First-principles data

According to DFT (r2SCAN), Gd3Pd7P4 (space group C2/m) (remark: the crystal is unstable) has an energy to give off solid Gd of 2.74 eV per atom.